Computed values

SeTa2 in P4/nmm, #129 (ε_[110] = -0.8%, uniaxial) was studied in rVV10, where its density of states N(E) averaged over approximately EF ± 0.2 eV equals 0.714 states/eV per atom, its strain energy Es equals 0.968 meV per atom and its applied uniaxial stress (σ > 0 for tension) equals -1.857 GPa. Within hybrid DFT (HSE06), Al2Bi2GaP in P3m1, #156 is found to have a density of states N(E) averaged over approximately EF ± 0.2 eV of 0.047 states/eV per atom. Within DFT (r2SCAN), NbSbW2 in P42/mmc, #131 is found to have a density of states N(E) averaged over approximately EF ± 0.2 eV of 0.493 states/eV per atom. Bi2PS in R-3m, #166 was studied in WC, where its density of states N(E) averaged over approximately EF ± 0.2 eV equals 0.423 states/eV per atom and its average vF equals 9.015 10⁵ m/s. As3PSc4 in Cmmm, #65 (ε_[010] = -1.5%, uniaxial) was studied in DFT (r2SCAN), where its density of states N(E) averaged over approximately EF ± 0.2 eV equals 0.109 states/eV per atom, its strain energy Es equals 2.972 meV per atom and its applied uniaxial stress (σ > 0 for tension) equals -3.224 GPa. Within LDA (VWN), CY3 in R-3c, #167 is found to have a density of states N(E) averaged over approximately EF ± 0.2 eV of 1.444 states/eV per atom. NV2Zr in Cmmm, #65 was studied in hybrid DFT (HSE06), where its density of states N(E) averaged over approximately EF ± 0.2 eV equals 0.608 states/eV per atom and its average vF equals 3.106 10⁵ m/s. Ga2YZn2 in I4/mmm, #139 (at 1.5 GPa) was studied in LDA (VWN), where its density of states N(E) averaged over approximately EF ± 0.2 eV equals 0.255 states/eV per atom. Hf5Mo in Cmmm, #65 was studied in r2SCAN+SOC, where its density of states N(E) averaged over approximately EF ± 0.2 eV equals 0.948 states/eV per atom. Pt2CuAl in P4mm was studied in DFT-PBEsol, where its density of states N(E) averaged over approximately EF ± 0.2 eV equals 0.355 states/eV per atom, its average vF equals 5.215 10⁵ m/s, its intraband plasma frequency ωp (isotropic average) equals 4.833 eV, its Drude plasma frequency for light polarized in the basal plane equals 5.515 eV, its intraband plasma energy for polarisation parallel to the c axis equals 3.042 eV and its ρ0λ averaged over transport directions equals 13.20 10⁻¹⁶ Ω m². Within revTPSS, Si2Ta2TiZr in P4mm, #99 is found to have a density of states N(E) averaged over approximately EF ± 0.2 eV of 0.465 states/eV per atom. AlMoNiW in F-43m, #216 was studied in BEEF-vdW, where its density of states N(E) averaged over approximately EF ± 0.2 eV equals 0.846 states/eV per atom and its average vF equals 3.044 10⁵ m/s. Ni2Si2Ti in P4/mbm, #127 was studied in hybrid DFT (HSE06), where its density of states N(E) averaged over approximately EF ± 0.2 eV equals 0.351 states/eV per atom, its spin polarisation in the vicinity of the Fermi level equals -1.41 % and its largest atomic spin magnetic moment equals 0.228 μB. Mn4NiPt3 in P4/mmm, #123 (using the Mn4Co3Ni cell parameters) was studied in DFT-PBEsol, where its density of states N(E) averaged over approximately EF ± 0.2 eV equals 0.891 states/eV per atom, its spin polarisation in the vicinity of the Fermi level equals -1.55 % and its largest atomic spin magnetic moment equals 3.307 μB. CGe4Sn3 in P3m1, #156 (at 3 GPa) was studied in DFT-PBEsol, where its density of states N(E) averaged over approximately EF ± 0.2 eV equals 0.133 states/eV per atom. Sc2SiTe in R3m, #160 was studied in DFT-PBEsol, where its density of states N(E) averaged over approximately EF ± 0.2 eV equals 0.328 states/eV per atom, its average vF equals 4.163 10⁵ m/s, its VRH shear modulus G equals 33.66 GPa, its VRH Young's modulus equals 87.56 GPa, its C11 equals 107.3 GPa and its C12 equals 48.33 GPa.